Computed values

Q: What does PBEsol on HSE06 geometries give for Al on Hf's site next to Zr on Hf's site in monoclinic HfO2 (P21/c) (charge 0, spin 1/2, about C1 symmetry, nucleus: O with 1 Al at 2.12 Å and 2 Hf at 2.29 Å, with the most spin) (remark: a lower, rearranged state exists)?
A: The ¹⁷O isotropic hyperfine coupling constant is -23.7 MHz, the electron–nuclear dipolar coupling constant T for ¹⁷O (A∥ = A_iso + 2T) is -87.8 MHz, the nuclear quadrupole coupling constant of ¹⁷O is -8.77 MHz and the Voronoi spin population of the atom is 0.606 electrons.